Simulation summary

r²SCAN predicts that O substituting for N (O_N) (site 1 of 2) in Zr3CN2 (P-6m2) (substitution level 1/12) (remark: doubtful: the average over energy may be far from the value at the Fermi level itself, and can even change the other way) has a density of states within about 0.4 eV of the Fermi level of 0.253 states/eV per atom.
rev-vdW-DF2 predicts that Hg2TeO4 (P2/c) has a calculated band gap of 0.30 eV.
r²SCAN predicts that S substituting for N (S_N) in ordered Ta0.5Nb0.5N (P-3m1) (dopant: S, 25%) has a density of states within about 0.4 eV of the Fermi level of 0.417 states/eV per atom.
PBEsol+D3(BJ) gives a 2D sheet of In3Ga3SeTe5 (Cm) (1 monolayer) (remark: doubtful) an electron affinity of 3.76 eV.
r²SCAN gives a slab model of the (110) surface of intermetallic Zr4NbPd3 (roughly 7 Å in thickness, outermost Pd sites occupied by Pt) a work function of 4.03 eV.
r²SCAN gives Nb substituting for Ta (Nb_Ta) in ZrTaIr2Si2 (zirconium tantalum iridium silicide) (P21/m) (substitution level 1/4) a substitution energy of -0.20 eV.
GGA-PBEsol gives intermetallic FeCo4Pt5 (Pmmm) a magnetic moment of 1.20 μB per atom.
GAM gives P substituting for N (P_N) (site 3 of 5) in Ga7AlN5As3 (P1) (substitution level 1/10) a density of states within about 0.4 eV of the Fermi level of 0.075 states/eV per atom.
r²SCAN gives N substituting for B (N_B) (6-fold site) in Ru2B3 (ruthenium boride) (P63/mmc) (substitution level 1/24) a density of states within about 0.4 eV of the Fermi level of 0.267 states/eV per atom.
Experimentally, AgGaS2 (I-42d) has a band gap of 2.73 eV. r²SCANh predicts that tetragonal AGS has a calculated widest gap near the Fermi level of 2.203 eV and a calculated gap between filled and empty levels of 2.203 eV.
PET-MAD-S 1.6 (machine-learned potential) gives Cd4SeSPo2 (I-4) a transverse speed of sound in a polycrystal of 1.440 km/s and an elastic Debye temperature of 151.9 K.
r²SCAN+D3(BJ) gives ordered GaSe0.5S0.5 (P-6m2) a lattice constant a of 3.667 Å and a lattice constant c of 31.67 Å.
optB88-vdW gives a neutral Au-on-In antisite (Au_In) (site 2 of 3) in intermetallic Pd4AuIn3 (P4/mmm) (relative to the pure elements, supercell of 32 atoms) (remark: doubtful: it includes the strain energy of another functional's geometry) a formation energy of 0.46 eV.
GGA-PBEsol predicts that Ga substituting for Sn (Ga_Sn) (site 2 of 3) in intermetallic La2Ni3IrSn4 (C222) (substitution level 1/12) has a density of states within about 0.4 eV of the Fermi level of 0.664 states/eV per atom.
r²SCAN gives YSc3Al4O12 (yttrium scandium aluminum oxide) (Pm) a bulk modulus of 224 GPa.
PET-OMat-S+D3(BJ) (machine-learned potential) gives a sheet of In4Ga2Te3Se3 (Cm) (2 layers) a cleavage energy of 0.33 J/m².
GGA-PBEsol predicts that a neutral N-site vacancy (V_N) (next to 5 Hf and 1 Ti) in Hf6TiN7 (hafnium titanium nitride) (R-3) (supercell size: 28 atoms) has a density of states within about 0.4 eV of the Fermi level of 0.355 states/eV per atom.
HSE gives the (11-20) surface of Ti2GaC (R-3m) (7.6 Å film) (remark: doubtful: it includes the strain energy of another functional's geometry) a surface energy of 2.67 J/m².
TM gives a (1 1 0)-oriented surface of platinum digermanide (Fm-3m) (10.6 Å thick film) a density of states within about 0.2 eV of the Fermi level of 0.373 states/eV per atom.
r²SCAN predicts that Zn substituting for Au in AuInSn (P63mc) (1 in 8) has a lattice constant a of 4.527 Å, a lattice constant c of 8.209 Å, a mean distance from the doped site to its 7 nearest neighbours of 2.866 Å and a change in volume per atom of -0.200 %.
SG4 gives a (1 0 0)-oriented surface of intermetallic TiNi2Al5 (I4/mmm) (7.8 Å thick film) a work function of 4.46 eV.
GGA-PBEsol predicts that a (1 1 0)-oriented surface of GaGe2Bi (I-42d) (10.6 Å thick film) has a density of states within about 0.2 eV of the Fermi level of 0.212 states/eV per atom.
PET-MAD-S 1.6 (machine-learned potential) gives Sn2Ge8Se5STe4 (Amm2) a volume of 25.7 Å³ per atom.
Hartree-Fock predicts that Cd substituting for Sc (Cd_Sc) in thortveitite-type scandium digermanate (C2/m) (substitution level 1/6) has a calculated gap between filled and empty levels of 6.218 eV.